{"formula": "yttrium-doped wurtzite GaN (8.33% of cation sites)", "case": "(0001) film at 0% biaxial strain, one quasi-random Ga44Y4N48 cell", "xc": "PBEsol", "remark": "the same calculation in r2SCAN+rVV10 missed its lab check", "in-plane optical dielectric constant (perpendicular to c)": 6.08, "high-frequency relative permittivity ε∞ along c": 6.25}
{"formula": "wurtzite AlN with Zn on 8.33% of the cation sites and Zr on 8.33% of the cation sites", "case": "(0001) film at +1% biaxial strain, one quasi-random Al40Zn4Zr4N48 cell", "xc": "r2SCAN", "remark": "the same calculation in r2SCAN+rVV10 missed its lab check", "in-plane optical dielectric constant (perpendicular to c)": 4.70, "high-frequency relative permittivity ε∞ along c": 4.96}
{"formula": "strontium-doped wurtzite ZnO (16.7% of cation sites)", "case": "stress-free, one quasi-random Zn40Sr8O48 cell", "xc": "HSE06", "remark": "the same calculation in r2SCAN+rVV10 missed its lab check", "in-plane optical dielectric constant (perpendicular to c)": 3.65, "high-frequency relative permittivity ε∞ along c": 3.67}
{"formula": "gadolinium-doped wurtzite AlN (8.33% of cation sites)", "case": "stress-free, one quasi-random Al44Gd4N48 cell", "xc": "r2SCAN", "remark": "the same calculation in r2SCAN+rVV10 missed its lab check", "in-plane optical dielectric constant (perpendicular to c)": 4.51, "high-frequency relative permittivity ε∞ along c": 4.67}